First-principles data

Compound; Symmetry; System; Theory; Remark; Maximum atom-resolved spin moment [μB]
Mn2GeBr6; C2/m, monoclinic; -; DFT (LDA); -; 4.319
FeMnO3; P21/m, monoclinic; under 8 GPa; DFT-HSE06; -; 3.694
UCuAs2; P4/nmm, tetragonal; +1.5% equibiaxial strain in (001); DFT-PBEsol; doubtful: differences from other cells or methods may come from unequal k-meshes, smearings or other settings; 1.828
KCdCrBr6; P312, trigonal; +1% equibiaxial strain in (0001); DD-PBE0; -; 3.053